First-principles data

Task: estimate the r2SCAN result for a nitrogen–phosphorus defect pair (N_O–P_Ge) in hexagonal GeO₂ (charge 0, C1 symmetry, atom: the defect's N, with 1 P and 1 Ge as neighbours).
Answer: ∠P–N–Ge 129 deg